{"compound": "CaNiSb2", "space_group": "P4/nmm", "method": "hybrid DFT (HSE06)", "remark": "doubtful: it includes the strain energy of another functional's geometry", "ΔEf [eV per atom]": -0.59}
{"compound": "trigonal hafnium titanium tin sulfide (HfTi₂SnS₈)", "space_group": "No. 156", "method": "hybrid DFT (HSE06)", "computed lowest direct bandgap [eV]": 1.400}
{"compound": "tetragonal intermetallic Ti₃AuIn₂", "space_group": "No. 123", "system": "under biaxial strain of +3% in the (001) plane", "method": "optB88-vdW", "density of states within about 0.2 eV of the Fermi energy [states/eV per atom]": 0.948}
{"compound": "rhombohedral titanium tantalum vanadium carbide (TiTa₂VC₃)", "space_group": "No. 160", "method": "AM05", "density of states within about 0.2 eV of the Fermi energy [states/eV per atom]": 0.630}
{"compound": "MnSn2TaO8", "space_group": "Imm2", "method": "MACE-MPA-0 (machine-learned potential)", "volume [A^3/atom]": 12.1}
{"compound": "rhombohedral iron platinum", "space_group": "No. 166", "method": "PBEsol+DMFT", "computed VBM–CBM gap [eV]": 0.00, "measured": "FePt (P4/mmm): band gap = 0 eV (metallic, no gap)"}
{"compound": "tetragonal intermetallic Zr₃Ta₃In₂", "space_group": "No. 107", "system": "fixed Ta₃Nb₃In₂ cell", "method": "MACE-MPA-0 (machine-learned potential)", "compression modulus [GPa]": 198}
{"compound": "tetragonal Sc₂VPO₈", "space_group": "No. 119", "system": "under 3 GPa", "method": "DFT (r2SCAN)", "me* [m_e]": 1.60}
{"compound": "cubic intermetallic TaCo₂", "space_group": "No. 227", "system": "(001) in-plane biaxial strain of +1.5%, no out-of-plane cell relaxation", "method": "PBEsol+DMFT", "largest persistent d-electron local moment in the paramagnet [Bohr magnetons]": 0.260, "maximum equal-time d-shell moment [Bohr magnetons]": 1.491, "quasiparticle mass enhancement": 1.393}
{"compound": "SiC", "space_group": "P3m1", "system": "+1.5% shear strain between [11-20] and [0001]", "method": "hybrid DFT (HSE06)", "computed VBM–CBM gap [eV]": 2.57, "measured": "unstrained SiC (3C): band gap = 2.3 eV (indirect; same value listed for 0 K and room temperature)"}
{"compound": "tetragonal intermetallic Sc₄Au₃Zn", "space_group": "No. 123", "method": "MACE-MPA-0 (machine-learned potential)", "min. optical phonon freq. at Γ (imag. as negative) [cm⁻¹]": 45.21}
{"compound": "cubic intermetallic PuCd₃", "space_group": "No. 221", "method": "HSE03", "remark": "not the ground state", "computed VBM–CBM gap [eV]": 0.00}